formula, symmetry, method, result
Sc5NiCu4, P4/mmm, DFT-r2SCAN, C11 151 GPa; C12 76.2 GPa; C13 71.9 GPa; C33 155 GPa; C44 48.2 GPa; C66 48.5 GPa
HfZrFeGe2, C2/m, DFT-r2SCAN, Hf 5d PDOS per atom integrated over occupied states 3.1; centre of gravity of the occupied Hf 5d states with respect to the Fermi energy -2.66 eV; Zr 4d PDOS per atom integrated over occupied states 3.1; centre of gravity of the occupied Zr 4d states with respect to the Fermi energy -2.00 eV; Fe 3d PDOS per atom integrated over occupied states 6.9; centre of gravity of the occupied Fe 3d states with respect to the Fermi energy -2.40 eV
Ir2PtGe4, C2/m, DFT-r2SCAN, C44 66.9 GPa; C55 69.1 GPa; C66 61.7 GPa; C15 -17.4 GPa; C25 -12.0 GPa; C35 26.0 GPa
Zr4TiZn5, P4/mmm, DFT-r2SCAN, C11 149 GPa; C12 93.1 GPa; C13 96.7 GPa; C33 154 GPa; C44 81.0 GPa; C66 84.2 GPa